Calculated properties

P63mc AlN containing 1.3×10²¹ cm⁻³ of C_Al substitutional defects (2.78% of Al sites), supercell with periodic neutral dopants, lattice constants from r2SCAN for the undoped host, m site, no spin-orbit
functional: HSE06 on r2SCAN geometries
remark: not checked against measurements
computed minority-channel C p gap-level centroid, E − E_VBM: 5.46 eV
computed minority-spin C p gap-level bottom above the VBM: 5.37 eV
computed E_top of the minority-spin C p gap level − E_VBM: 5.51 eV
occupancy of the minority-spin in-gap C p level: 0.0 %
minority-spin C p gap-level weight on C: 45 %